DFT results

MnFePtCo (P4mm) was studied in DFT-LDA (remark: doubtful: it includes the strain energy of another functional's geometry), where its energy of formation equals 0.09 eV per atom.
RuZr3Hf3N7 (I4mm) was studied in PET-OMAD-S (machine-learned potential), where its elastic constant C44 equals 103.7 GPa, its Poisson's ratio (Hill average) equals 0.262, its longitudinal speed of sound in a polycrystal equals 6.465 km/s, its transverse speed of sound in a polycrystal equals 3.674 km/s and its elastic Debye temperature equals 541.0 K.